BaInAs (P4/nmm)
functional: r²SCAN
density: 5.13 g/cm³
energy above competing phases: 121 meV/atom
cohesive energy: 3.33 eV/atom
states at Fermi level: 0.22 per eV per atom